Crystal, Space group, Case, Theory, Remark, Result, experiment
Ba2SbSnP (010) surface, "P21/m, monoclinic", thickness t = 9.2 Å, PET-OMat-S (machine-learned potential), -, surface energy 0.3 J/m2, -
SrLa4 intermetallic, "I4/mmm, tetragonal", "(110) slab, thickness t = 7.8 Å", PET-OMat-S (machine-learned potential), -, surface energy 0.5 J/m2, -
Co2AlSi2, P-3m1, "Nb substituting for Al, 1 in 6", r2SCAN meta-GGA, -, lattice constant a 3.925 Å; lattice constant c 4.599 Å; mean distance from the doped site to its 6 nearest neighbours 2.401 Å; change in volume per atom 1.967 %, -
CdZn4S2Se3 (11-20) surface, "R3m, rhombohedral", thickness t = 7.9 Å, HSE06 hybrid DFT, -, calculated band gap 2.9 eV, -
gamma titanium aluminide, -, "substitutional ruthenium impurity at the titanium site, x_Ru = 25%", HSE06 hybrid DFT, -, density of states within about 0.4 eV of the Fermi level 0.566 states/eV per atom, -
CoFe, P-3m1, -, r2SCAN meta-GGA, -, density of states within about 0.4 eV of the Fermi level 0.444 states/eV per atom; spin polarisation near the Fermi level -46.71 %; largest spin moment on one atom 3.035 μB, CoFe (Pm-3m): ordered moment 2.9 μB (for Fe)
MnCo2Al intermetallic, "Fm-3m, cubic", "substitutional cadmium impurity at the aluminum site, substituted fraction x = 1/8", r2SCAN+rVV10, -, density of states within about 0.4 eV of the Fermi level 0.716 states/eV per atom; spin polarisation near the Fermi level 1.17 %; net spin moment of the cell 36.89 μB; largest spin moment on one atom 3.065 μB, -
Sn2GePb, C2/m, -, DFT (PBEsol), -, lattice constant a 7.786 Å; lattice constant b 4.510 Å; lattice constant c 15.31 Å; density 6.484 g/cm³; mean distance to the nearest neighbour 2.736 Å; mean distance from Pb to its 4 nearest neighbours 2.919 Å, -
MgAuCu2 intermetallic, "I4/mmm, tetragonal", "(100) slab, thickness t = 7.7 Å", r2SCAN+SOC, doubtful, density of states within about 0.2 eV of the Fermi level 0.309 states/eV per atom, -
YbPdPb, P-62m, "(10-10) surface, 13.5 Å film", BEEF-vdW, doubtful, density of states within about 0.2 eV of the Fermi level 0.517 states/eV per atom, -
ordered Si0.25Ge0.75S, "Cm, monoclinic", -, r2SCAN+D3(BJ), -, mean distance from Si to its 4 nearest neighbours 2.278 Å; mean distance from Ge to its 4 nearest neighbours 2.346 Å, -
SrAu4Sn intermetallic, "F-43m, cubic", "substitutional barium impurity at the strontium site, substituted fraction x = 1/4", DFT (PBEsol), -, substitution energy 0.2 eV, -
tetragonal SrHfO3, I4/mcm, "Ta substituting for Hf, 25% Ta", r2SCANh, "doubtful: the k-mesh, or the interpolation on it, may be too coarse", net spin moment of the cell 0.000 μB; largest spin moment on one atom 0.000 μB, -
ThCuPO, P4/nmm, -, r2SCAN meta-GGA, -, density of states within about 0.2 eV of the Fermi level 0.036 states/eV per atom, -
Mn4CoNiAl2 intermetallic, "P-4m2, tetragonal", -, PBEsol+DMFT, -, largest lasting moment of a d shell in the paramagnet 2.473 μB; largest instantaneous moment of a d shell 2.924 μB, -
ZrNbSi2As2, "P4mm, tetragonal", "substitutional hafnium impurity at the zirconium site, substituted fraction x = 1/4", r2SCAN meta-GGA, -, substitution energy 0.2 eV, -
Zr4NiAg intermetallic, "P4/mcc, tetragonal", "(101) slab, thickness t = 4.1 Å", BEEF-vdW, -, density of states within about 0.2 eV of the Fermi level 1.460 states/eV per atom, -
Y6Cu6TeSe2, "P-62m, hexagonal", -, r2SCAN meta-GGA, -, volume 22 Å³/atom, -
scandium tantalum niobium carbide (Sc3TaNb2C6), "C2/m, monoclinic", -, r2SCAN meta-GGA, -, density of states within about 0.4 eV of the Fermi level 0.146 states/eV per atom, -
Sr3CaZn2, -, "(110) film, about 8 Å thick", r2SCAN meta-GGA, -, work function 2.7 eV, -
SrAg2GaS4, I-42m, "(100) surface, 16.8 Å film", DFT (PBEsol), -, work function 6.0 eV, -
Ag2O3 (disilver trioxide), "Fdd2, orthorhombic", "substitutional lead impurity at the silver site, substituted fraction x = 1/12", HSE06 hybrid DFT, doubtful: it includes the strain energy of another functional's geometry, substitution energy -2.4 eV, -
SrCuIn3 intermetallic, "I4mm, tetragonal", "substitutional lanthanum impurity at the strontium site, substituted fraction x = 1/5", HSE06 hybrid DFT, -, density of states within about 0.4 eV of the Fermi level 0.339 states/eV per atom, -
Ta2CrCo intermetallic, "P4/mmm, tetragonal", -, PET-OMat-S (machine-learned potential), -, volume 15 Å³/atom, -